Simulation summary

| compound | case | functional | remark | result |
|---|---|---|---|---|
| otherwise H-covered Si(110) | band of the bend of SiH bonded to three Si (4 modes per cell) at the reacting site after the step SiH2Cl2(g) → SiH2Cl* + Cl* (at two bonded surface atoms (bare Si and bare Si)), 1.3 nm² cell | PBEsol | the product may have lower forms | intensity-weighted ⟨ν̃_harm⟩ 596 cm-1 |
| α-cristobalite SiO2(101) with a single-silanol density of 4.9 nm⁻² | band of the antisymmetric Hf-Cl stretch of Cl bonded to Hf (mixed with the torsion of OH bonded to Si; one mode per cell) at the reacting site before the step O-HfCl3* + N2H4 → O-HfCl2(NHNH2)* + HCl (earlier: HfCl4 binds at O-H and loses Cl as HCl), cell area 1.6 nm² | rev-vdW-DF2 | such values missed their lab check in r2SCAN+rVV10; less sure, as it couples to atoms that were held | wave number (harmonic) 348 cm-1 |